{"formula": "Ga4Au5Pd", "sg": "C2/m, #12", "xc": "DFT (r2SCAN)", "free-carrier plasma energy without interband screening [eV]": 5.86, "unscreened plasma energy (minimum over polarisation directions) [eV]": 5.29, "lowest plasmon frequency [eV]": 10.63, "plasmonic quality factor −ε_1/ε_2 at 633 nm": 0.89, "fraction of incident sunlight absorbed by an opaque specimen [%]": 27, "fraction of daylight transmitted by a 10-nm-thick film [%]": 28}
{"formula": "SrIrSiO6", "sg": "P312", "xc": "DFT (r2SCAN)", "average Bader volume of Sr [Å³]": 17.5, "average Bader volume of Ir [Å³]": 11.0, "average Bader volume of Si [Å³]": 2.5, "average Bader volume of O [Å³]": 13.9}
{"formula": "InBaLiF6", "sg": "P-31c, #163", "xc": "hybrid DFT (HSE06)", "calculated band-gap energy [eV]": 7.74}
{"formula": "Ir4Rh3Cr2", "sg": "C2/m, #12", "xc": "DFT (r2SCAN)", "d ln μ/d ln V of the magnetic moment μ": 1.80, "bulk modulus under hydrostatic loading [GPa]": 279}
{"formula": "RuScCaO6", "sg": "P-31c, #163", "xc": "DFT (r2SCAN)", "Ru magnetic moment [Bohr magnetons]": 0.61}
{"formula": "C10H6F4O4", "sg": "P21/c, #14", "xc": "r2SCAN+rVV10", "stiffness matrix element C46 [GPa]": -0.7}
{"formula": "NpGdCl6", "sg": "C2, #5", "xc": "r2SCAN+rVV10", "main component V_zz of the EFG tensor at Gd [×10²¹ V/m²]": 4.44, "asymmetry parameter η of the Gd EFG tensor": 0.42, "absolute value of the nuclear quadrupole coupling constant of gadolinium [MHz]": 136, "highest pure quadrupole resonance frequency of gadolinium [MHz]": 70.2}
{"formula": "Sc5HfAs6", "sg": "C2/m", "xc": "DFT (r2SCAN)", "bulk modulus K [GPa]": 99}
{"formula": "AlAsBr6", "sg": "C2/m, #12", "xc": "hybrid DFT (HSE06)", "calculated band-gap energy [eV]": 3.42}
{"formula": "Ni2MnLa", "sg": "R-3m, #166", "xc": "DFT (r2SCAN)", "ε_2^inter(3 eV)": 12, "ε_2^inter(5 eV)": 6.4}
{"formula": "Al3Zn3Sc2", "sg": "Pmmm, #47", "xc": "DFT (r2SCAN)", "bulk modulus K [GPa]": 89}
{"formula": "Zn2Lu", "sg": "Imma, #74", "xc": "DFT (r2SCAN)", "volume-normalised absorption cross-section of a small spherical particle in water over 400–700 nm [μm²/μm³]": 26, "volume-normalised absorption cross-section of a small spherical particle in water over 700–1350 nm [μm²/μm³]": 4.6}
{"formula": "Bi2Pb2Te4S", "sg": "P-3m1, #164", "xc": "r2SCAN+rVV10", "stiffness matrix element C11 [GPa]": 75.2, "stiffness matrix element C12 [GPa]": 21.1, "stiffness matrix element C13 [GPa]": 23.2, "stiffness matrix element C33 [GPa]": 41.1, "stiffness matrix element C44 [GPa]": 25.3, "stiffness matrix element C14 [GPa]": -12.3}
{"formula": "PaNiNaTe3", "sg": "P21/m, #11", "xc": "r2SCAN+rVV10", "E_f [eV per atom]": -0.81}
{"formula": "C5H14Cl2N2O3Pt", "sg": "P-1, #2", "xc": "r2SCAN+rVV10", "d_NN(H–O) [Å]": 0.98, "d_NN(N–H) [Å]": 1.03, "d_NN(H–C) [Å]": 1.09, "d_NN(N–C) [Å]": 1.29, "d_NN(C–C) [Å]": 1.48, "d_NN(N–Pt) [Å]": 1.99}
{"formula": "La6N5S", "sg": "C2/m", "xc": "DFT (r2SCAN)", "stiffness matrix element C44 [GPa]": 59.4, "stiffness matrix element C55 [GPa]": 66.1, "stiffness matrix element C66 [GPa]": 50.2, "stiffness matrix element C15 [GPa]": -5.5, "stiffness matrix element C25 [GPa]": 3.8, "stiffness matrix element C35 [GPa]": -1.0}